Calculated properties

At the LAK on r2SCAN geometries level, a Zn atom (neighbours O at 1.95, 1.95 and 2.04 Å; H at 1.59 Å; nearest metal Zn at 2.98 Å; 1.59 Å from the defect) at interstitial H (charge -1; as H on metal; nearest metals Zn at 1.6 Å, Ga at 2.1 Å, Ga at 2.4 Å, Zn at 3.0 Å and Zn at 3.1 Å) in non-crystalline Ga-Zn oxide of metal composition Ga:Zn = 1:1 (remark: such values missed their lab check; a learned potential made the glass; usually not the lowest form at this charge) shows a ⁶⁷Zn NQCC (C_Q) of -17.0 MHz and an asymmetry parameter η of the electric field gradient tensor of 0.36.
According to r2SCAN with semicore states, a Zn atom (bonded to 5 O at 1.91 to 2.48 Å) in non-crystalline Ga-Zn oxide of metal composition Ga:Zn = 1:5 (defect-free, quenched sample 3) (remark: such values missed their lab check; a learned potential made the glass; the sign means little, as η is near 1) has a ⁶⁷Zn NQCC (C_Q) of 24.3 MHz.